Computed values

crystal  space group  system  method  result
Al5InP2As4  P3m1  +2% uniaxial strain along [1-100], other dimensions held  DFT-r2SCAN  electron effective mass 0.34 electron masses
CdBr$_{2}$ (cadmium bromide)  -  two-dimensional crystal, uniaxial strain of +2% in the sheet plane, transverse to the shortest primitive vector, no Poisson relaxation  DFT-PBEsol  lowest optical phonon at the zone centre (negative if imaginary) 74.42 cm⁻¹
Zr$_{2}$Ta$_{2}$NbCo  C2/m, #12  -  DFT-r2SCAN  mean distance from the Co site to its 6 nearest neighbours 2.634 Å
Ag4Cu5Al3  P3m1  -  DFT (LDA)  density of states within about 0.4 eV of the Fermi level 0.264 states/eV per atom
CoPt3Ni3  Imm2  -  DFT-PBEsol  density 15.44 g/cm³; mean distance to the nearest neighbour 2.495 Å; lattice constant a 2.651 Å; lattice constant b 3.579 Å; lattice constant c 18.59 Å; mean distance from the Pt site to its first shell of neighbours 2.639 Å
SrCaPt2Al6  Amm2  -  DFT (LDA)  density of states within about 0.2 eV of the Fermi level 0.441 states/eV per atom
FeCo10Ni  Pmm2  at 5 GPa  DFT-PBEsol  lattice constant a 2.442 Å; lattice constant b 11.89 Å; lattice constant c 4.229 Å; density 9.515 g/cm³; mean distance to the nearest neighbour 2.419 Å; shortest distance from Co to its first shell of neighbours 2.410 Å
FeIr$_{3}$  Pm-3m, #221  -  DFT-HSE06  magnetic moment 0.99 μB per atom
Ge3SeTe2  P3m1  -  vdW-DF3-opt2  volume 25.8 Å³ per atom
Hf$_{3}$RuCo$_{2}$  P-3m1, #164  -  DFT-PBEsol  volume 15.8 Å³ per atom
PdPbI$_{6}$  R-3m, #166  -  PET-MAD-S 1.6 (machine-learned potential)  volume 40.8 Å³ per atom
SnIrF6  R-3  -  DFT-PBEsol  density of states within about 0.2 eV of the Fermi level 0.628 states/eV per atom